Simulation summary

Task: estimate the hybrid DFT (HSE06) result for Ti_W–H_ad complex in free-standing monolayer 2H-WS₂ (remark: the same atoms are lower as another defect; such sites, shapes and spins missed their lab check).
Answer: nearest-neighbor Ti–S distance in charge state +1 2.38 Å, Bader charge of the Ti atom in charge state +1 1.68 e, nearest-neighbor H–S distance in charge state +1 1.35 Å, vertical height of H above the outermost atomic layer of the monolayer, charge state +1 1.21 Å, Bader charge of the H atom in charge state +1 0.09 e and μ_spin, net, at charge 0 1 Bohr magnetons